First-principles data

When GaIn$_3$Se$_2$Te$_2$ (Pm) is calculated with r²SCAN+D3(BJ), the calculated density is 5.450 g/cm3, the mean nearest-neighbour distance is 2.652 Å, the unit-cell edge length a is 7.069 Å, the lattice parameter b is 4.116 Å, the cell parameter along the c axis is 17.41 Å and the conventional unit cell angle β is 95.71 deg. When Ba$_2$CdO$_2$S$_2$Zn (Cm) is calculated with DFT (PBEsol), the calculated density is 5.147 g/cm3, the mean nearest-neighbour distance is 2.237 Å, the unit-cell edge length a is 25.17 Å, the lattice parameter b is 4.113 Å, the cell parameter along the c axis is 7.127 Å and the conventional unit cell angle β is 106.4 deg. When Cd$_5$S$_8$Zn$_3$ (Cm) is calculated with DFT (PBEsol), the calculated density is 4.665 g/cm3, the mean nearest-neighbour distance is 2.400 Å, the unit-cell edge length a is 27.06 Å, the lattice parameter b is 3.975 Å, the cell parameter along the c axis is 6.941 Å and the conventional unit cell angle β is 104.6 deg. We ran rev-vdW-DF2 on AsSSbSn$_2$Te$_4$ (C2/m) and found that its calculated density is 6.096 g/cm3, its mean nearest-neighbour distance is 2.939 Å, its unit-cell edge length a is 34.80 Å, its lattice parameter b is 4.245 Å, its cell parameter along the c axis is 7.369 Å and its conventional unit cell angle β is 102.1 deg. When Ag5Au3Sn (Imm2) is calculated with r2SCAN meta-GGA, the calculated density is 12.80 g/cm3, the mean nearest-neighbour distance is 2.886 Å, the average distance between Ag and its 12 nearest neighbours is 2.938 Å and the average distance between Au and its 12 nearest neighbours is 2.941 Å. When Ag$_2$Cu$_4$La$_2$Sr (Amm2) is calculated with r2SCAN meta-GGA, the calculated density is 6.827 g/cm3, the mean nearest-neighbour distance is 2.726 Å, the unit-cell edge length a is 3.947 Å, the lattice parameter b is 13.39 Å, the cell parameter along the c axis is 7.689 Å and the average distance between Cu and its 3 nearest neighbours is 2.547 Å. We ran r2SCAN meta-GGA on Al$_3$GaGe$_2$Mg$_2$N$_8$ (Cm) and found that its calculated density is 4.209 g/cm3, its mean nearest-neighbour distance is 1.867 Å, its unit-cell edge length a is 10.98 Å, its lattice parameter b is 6.309 Å, its cell parameter along the c axis is 6.370 Å and its conventional unit cell angle β is 125.3 deg. We ran HSE06 hybrid DFT on CaCl$_8$MgSr$_2$ (Immm) and found that its calculated density is 2.463 g/cm3, its mean nearest-neighbour distance is 2.638 Å, its unit-cell edge length a is 8.389 Å, its lattice parameter b is 9.178 Å, its cell parameter along the c axis is 9.164 Å and its average distance between Ca and its 6 nearest neighbours is 2.772 Å. When Hf$_2$Ir$_3$Ru$_3$Sc$_3$Zr (Imm2) is calculated with r2SCAN meta-GGA, the calculated density is 12.04 g/cm3, the mean nearest-neighbour distance is 2.786 Å, the unit-cell edge length a is 4.569 Å, the lattice parameter b is 13.70 Å, the cell parameter along the c axis is 6.450 Å and the average distance between Zr and its 8 nearest neighbours is 2.802 Å. We ran r2SCAN meta-GGA on Al$_2$AsGa$_4$P$_4$Sb (Cmmm) and found that its calculated density is 4.979 g/cm3, its mean nearest-neighbour distance is 2.538 Å, its unit-cell edge length a is 5.270 Å, its lattice parameter b is 15.65 Å, its cell parameter along the c axis is 5.284 Å and its average distance between As and its 6 nearest neighbours is 2.649 Å. We ran DFT (PBEsol) on FeMnRhSi (F$\bar{4}$3m) and found that its calculated density is 8.541 g/cm3, its mean nearest-neighbour distance is 2.481 Å, its average distance between Fe and its 8 nearest neighbours is 2.481 Å and its average distance between Rh and its 8 nearest neighbours is 2.481 Å. We ran DFT (PBEsol) on CoFe$_3$NiPd (Pm) and found that its calculated density is 9.349 g/cm3, its mean nearest-neighbour distance is 2.482 Å and its average distance between Pd and its 12 nearest neighbours is 2.566 Å. When Al$_4$CoCu$_2$Pt (I4/mmm) is calculated with r2SCAN meta-GGA, the calculated density is 7.872 g/cm3, the mean nearest-neighbour distance is 2.559 Å, the unit-cell edge length a is 5.964 Å, the cell parameter along the c axis is 5.800 Å, the average distance between Cu and its 8 nearest neighbours is 2.559 Å and the average distance between Co and its 8 nearest neighbours is 2.559 Å. We ran r2SCAN meta-GGA on Co$_4$GeLa$_2$N$_2$Si (Amm2) and found that its calculated density is 7.460 g/cm3, its mean nearest-neighbour distance is 2.122 Å, its unit-cell edge length a is 6.866 Å, its lattice parameter b is 3.778 Å, its cell parameter along the c axis is 11.02 Å and its average distance between Ge and its 6 nearest neighbours is 2.444 Å. When AlMg$_2$NaS$_3$Se (Cm) is calculated with DFT (PBEsol), the calculated density is 2.442 g/cm3, the mean nearest-neighbour distance is 2.377 Å, the unit-cell edge length a is 8.574 Å, the lattice parameter b is 8.663 Å, the cell parameter along the c axis is 6.535 Å and the conventional unit cell angle β is 129.9 deg. We ran DFT (PBEsol) on Zn2Si2PSbAs2 (C2) and found that its calculated density is 4.627 g/cm3, its mean nearest-neighbour distance is 2.351 Å, its unit-cell edge length a is 12.28 Å, its lattice parameter b is 5.649 Å, its cell parameter along the c axis is 5.653 Å and its conventional unit cell angle β is 116.4 deg.